Simulation summary

Hf<sub>3</sub>Cr<sub>2</sub>In<sub>3</sub> [Immm] / SOGGA (remark: not the ground state) / density of states within about 0.2 eV of the Fermi level 0.776 states/eV per atom / spin polarisation near the Fermi level -10.53 % / largest spin moment on one atom 2.542 μB
CsAgF4 [P4/mmm], on the lattice of CsCuF4 / LDA / density of states within about 0.2 eV of the Fermi level 0.194 states/eV per atom